InGaSn (Fmmm, no. 69) by DFT (r2SCAN) => L* value 95, a* 0.00, CIELAB yellow-blue coordinate b* -1, chroma (C*ab) 1
Zr8O2N3 (C2/m, no. 12) by DFT (r2SCAN) => L* value 74, a* 2, CIELAB yellow-blue coordinate b* 2, chroma (C*ab) 3
Sc4Ni2CuAg (R-3m, no. 166) by DFT (r2SCAN) => L* value 69, a* -5, CIELAB yellow-blue coordinate b* 3, chroma (C*ab) 6
ScAuAl (Pnma, no. 62) by DFT (r2SCAN) => L* value 76, a* 0.00, CIELAB yellow-blue coordinate b* 5, chroma (C*ab) 5
Sc2MgIn2 (P4/mbm) by DFT (r2SCAN) => L* value 76, a* 2, CIELAB yellow-blue coordinate b* 4, chroma (C*ab) 4
Ba2CaPt4Sn3 (P-4m2, no. 115) by DFT (r2SCAN) => L* value 75, a* 6, CIELAB yellow-blue coordinate b* 16, chroma (C*ab) 17
Ba2IrNSe (P4/mmm) by r2SCAN+rVV10 => L* value 69, a* -2, CIELAB yellow-blue coordinate b* 19, chroma (C*ab) 19
Ni7Sn2SiP2 (I4/mmm, no. 139) by DFT (r2SCAN) => L* value 83, a* -3, CIELAB yellow-blue coordinate b* 4, chroma (C*ab) 5
LaZnIn2 (Cmcm, no. 63) by DFT (r2SCAN) => L* value 82, a* -1, CIELAB yellow-blue coordinate b* 0.00, chroma (C*ab) 1
Li2AgAl (F-43m) by DFT (r2SCAN) => L* value 96, a* -6, CIELAB yellow-blue coordinate b* 19, chroma (C*ab) 20
Ag6F5 (C2/m, no. 12) by DFT (r2SCAN) => L* value 51, a* 3, CIELAB yellow-blue coordinate b* 14, chroma (C*ab) 14
SrNbRuAs2 (I-4m2) by DFT (r2SCAN) => L* value 70, a* 5, CIELAB yellow-blue coordinate b* -4, chroma (C*ab) 6
V3Cr4Mn (P4/mmm) by DFT (r2SCAN) => L* value 79, a* 0.00, CIELAB yellow-blue coordinate b* -1, chroma (C*ab) 1
Sn2PTe (R-3m, no. 166) by r2SCAN+rVV10 => L* value 88, a* 2, CIELAB yellow-blue coordinate b* 2, chroma (C*ab) 3
IrB3 (P-6m2, no. 187) by DFT (r2SCAN) => L* value 68, a* -2, CIELAB yellow-blue coordinate b* 16, chroma (C*ab) 17
VCoNiPt (Pmmm, no. 47) by DFT (r2SCAN) => L* value 87, a* 0.00, CIELAB yellow-blue coordinate b* 2, chroma (C*ab) 2